{"formula": "CsSmMnSe3", "sg": "Cmcm", "xc": "DFT-r2SCAN", "ΔEf [eV/atom]": -1.70}
{"formula": "ScWC2", "sg": "I41/amd", "xc": "DFT-r2SCAN", "ΔEf [eV/atom]": -0.44}
{"formula": "Zr₂GeTe", "sg": "P6₃/mmc", "xc": "r2SCAN+rVV10", "ΔEf [eV/atom]": -1.04}
{"formula": "Sr₅Bi₃N", "sg": "P6₃/mcm", "xc": "r2SCAN+rVV10", "ΔEf [eV/atom]": -1.02}
{"formula": "Ga₂BiP", "sg": "I4̄2d", "xc": "DFT-r2SCAN", "ΔEf [eV/atom]": -0.21}
{"formula": "GeSiO₄", "sg": "P3₁21", "xc": "DFT-r2SCAN", "ΔEf [eV/atom]": -2.36}
{"formula": "Mg₆GaGe₂", "sg": "Immm", "xc": "r2SCAN+rVV10", "ΔEf [eV/atom]": -0.25}
{"formula": "Ba₂Cd₃Bi₄", "sg": "Cmce", "xc": "DFT-r2SCAN", "ΔEf [eV/atom]": -0.59}
{"formula": "CaNi₅", "sg": "P6/mmm", "xc": "DFT-r2SCAN", "ΔEf [eV/atom]": -0.08}
{"formula": "InAlSeS₂", "sg": "Cmc2₁", "xc": "DFT-HSE06", "ΔEf [eV/atom]": -0.90}
{"formula": "HgZnS2", "sg": "R3m", "xc": "HSE06+D3", "ΔEf [eV/atom]": -0.57}
{"formula": "TlSrCl₃", "sg": "Cmcm", "xc": "r2SCAN+rVV10", "ΔEf [eV/atom]": -2.21}
{"formula": "MgMnFeTaO₆", "sg": "R3", "xc": "r2SCAN+U", "ΔEf [eV/atom]": -2.58}
{"formula": "N₂S₃O", "sg": "P2₁2₁2₁", "xc": "r2SCAN+rVV10", "ΔEf [eV/atom]": 0.12}
{"formula": "Ti₄ZnN₂", "sg": "P6₃/mmc", "xc": "DFT-r2SCAN", "ΔEf [eV/atom]": -1.25}
{"formula": "CuMg₂InSe₄", "sg": "I4̄", "xc": "r2SCANh", "ΔEf [eV/atom]": -1.05}
{"formula": "La₄HfN₅", "sg": "C2/m", "xc": "DFT-r2SCAN", "ΔEf [eV/atom]": -1.60}
{"formula": "zircon-type thulium vanadate", "xc": "DFT-r2SCAN", "ΔEf [eV/atom]": -3.33}
{"formula": "TiTe₃ (titanium tritelluride)", "sg": "P2₁/m", "xc": "r2SCAN+rVV10", "ΔEf [eV/atom]": -0.58}
{"formula": "Ba₂VO₄", "sg": "P2₁/c", "xc": "DFT-r2SCAN", "ΔEf [eV/atom]": -2.99}
{"formula": "MnFeB₃", "sg": "Cmcm", "xc": "DFT-r2SCAN", "ΔEf [eV/atom]": -0.29}
{"formula": "MgTi4N5", "sg": "C2/m", "xc": "DFT-r2SCAN", "ΔEf [eV/atom]": -1.81}
{"formula": "Ac4N3", "sg": "R-3m", "xc": "DFT-r2SCAN", "ΔEf [eV/atom]": -1.11}
{"formula": "monoclinic hafnia", "sg": "P2₁/c", "xc": "DFT-r2SCAN", "ΔEf [eV/atom]": -3.80, "lab value": "formation enthalpy -1113 kJ/mol (monoclinic, 298 K)"}